Calculated properties

The reaction O-MoCl4* + H2S → O-MoCl3(SH)* + HCl (co-reactant's ligand exchange; following O-H* + MoCl5 → O-MoCl4* + HCl; the grafted Mo is bonded to one O of the surface) on α-cristobalite SiO2(101) with 4.9 single silanols per nm² (1.63 nm² cell) was studied in r2SCAN+rVV10, where its zero-point correction to the activation barrier (from the adsorbed state) equals -0.04 eV, its zero-point correction to the transition-state energy (relative to the separated reactants) equals 0.06 eV, its zero-point correction to the adsorption energy before reaction equals 0.10 eV and its zero-point correction to the reaction energy (from the separated reactants to the separated products) equals 0.01 eV.

The etch step I(g) → I (on its neighbour Si), with the surface's Si-Si parted (the first reaction of I• near the Si-Si chain bond of (*Si)(*SiH)2SiI) on Si(110) with a full layer of H, one on each top Si atom (surface unit cell of 1.25 nm²) was studied in r2SCAN+rVV10, where its zero-point correction to the activation barrier (from the adsorbed state) equals 0.02 eV.

Within r2SCAN+rVV10, the reaction SiH3CH3(g) → SiH2CH3* + H* (dissociative adsorption) at the two atoms of one dimer (bare Ge and bare Ge) on clean Ge(3 ML)/Si(001)-(2×1) (surface cell area 2.36 nm²) is found to have a zero-point correction to the activation barrier (from the adsorbed state) of -0.05 eV, a zero-point correction to the transition-state energy (relative to the separated reactants) of -0.03 eV, a zero-point correction to the adsorption energy before reaction of 0.02 eV and a zero-point correction to the reaction energy (from the separated reactants to the product) of 0.02 eV.